polar orthorhombic HfO2 (space group Pca2_1) with 6.25% of the cations replaced by Sr and 6.25% by Mo, stress-free, one quasi-random Hf28Sr2Mo2O64 cell by r²SCAN+rVV10 -> mean Z* of Sr 2.64 e, mean Z* of Hf 5.26 e, mean Z* of Mo 6.30 e, mean Z* of O -2.58 e